Computed values

When intermetallic Ba<sub>2</sub>AuSn<sub>3</sub> (Fmmm) is calculated with r2SCAN meta-GGA, the unscreened Drude ħω_p is 1.61 eV, the unscreened plasma energy (minimum over polarisation directions) is 1.05 eV, the lowest plasmon energy is 10.55 eV, the solar energy absorption of an opaque layer is 54 %, the daylight transmission at 10 nm thickness is 33 % and the hyperbolic bandwidth is 0.00 eV.
We ran r2SCAN meta-GGA on Y6RuGa2 (P-62m) and found that its unscreened Drude ħω_p is 2.00 eV, its lowest plasmon energy is 12.92 eV, its solar energy absorption of an opaque layer is 46 %, its daylight transmission at 10 nm thickness is 32 %, its hyperbolic bandwidth is 0.00 eV and its mean imaginary part of the interband dielectric function from 800 to 2500 nm is 37.
We ran r2SCAN meta-GGA on intermetallic BaPd<sub>2</sub>GaSn (P4/nmm) and found that its unscreened Drude ħω_p is 4.19 eV, its unscreened plasma energy (minimum over polarisation directions) is 3.30 eV, its lowest plasmon energy is 11.34 eV, its −ε<sub>1</sub>/ε<sub>2</sub> at 633 nm is 0.79, its solar energy absorption of an opaque layer is 35 % and its daylight transmission at 10 nm thickness is 42 %.
We ran r2SCAN meta-GGA on intermetallic PdAu<sub>2</sub>Sn<sub>4</sub> (R-3m) and found that its unscreened Drude ħω_p is 6.26 eV, its unscreened plasma energy (minimum over polarisation directions) is 5.64 eV, its lowest plasmon energy is 13.11 eV, its −ε<sub>1</sub>/ε<sub>2</sub> at 633 nm is 0.56, its solar energy absorption of an opaque layer is 26 % and its daylight transmission at 10 nm thickness is 18 %.
We ran r2SCAN meta-GGA on Rh4Cu3 (I4/mmm) and found that its unscreened Drude ħω_p is 5.07 eV, its unscreened plasma energy (minimum over polarisation directions) is 4.50 eV, its −ε<sub>1</sub>/ε<sub>2</sub> at 633 nm is 0.66, its solar energy absorption of an opaque layer is 25 %, its daylight transmission at 10 nm thickness is 14 % and its hyperbolic bandwidth is 0.00 eV.
When intermetallic Ba<sub>2</sub>Au<sub>3</sub>Ga<sub>4</sub>Bi (P-4m2) is calculated with r2SCAN meta-GGA, the unscreened Drude ħω_p is 3.38 eV, the unscreened plasma energy (minimum over polarisation directions) is 1.87 eV, the lowest plasmon energy is 11.25 eV, the −ε<sub>1</sub>/ε<sub>2</sub> at 633 nm is 0.19, the solar energy absorption of an opaque layer is 38 % and the daylight transmission at 10 nm thickness is 25 %.
We ran r2SCAN meta-GGA on intermetallic ZnAl<sub>3</sub> (Cmmm) and found that its unscreened Drude ħω_p is 10.55 eV, its unscreened plasma energy (minimum over polarisation directions) is 10.47 eV, its lowest plasmon energy is 15.61 eV, its −ε<sub>1</sub>/ε<sub>2</sub> at 633 nm is 1.1, its solar energy absorption of an opaque layer is 11 % and its daylight transmission at 10 nm thickness is 7 %.
We ran r2SCAN meta-GGA on Y<sub>6</sub>P<sub>3</sub>TeSe<sub>2</sub> (C2/m) and found that its unscreened Drude ħω_p is 3.94 eV, its unscreened plasma energy (minimum over polarisation directions) is 3.05 eV, its lowest plasmon energy is 1.72 eV, its transparency window width above the plasmon energy is 0.00 eV, its solar energy absorption of an opaque layer is 59 % and its daylight transmission at 10 nm thickness is 70 %.